Calculated properties

CuPS3(101) slab [P4_2/mnm]; RPBE (remark: relaxed again to an a axis 8% longer than its try's); RPBE-calculated hydrogen adsorption energy ΔE_H* 0.73 eV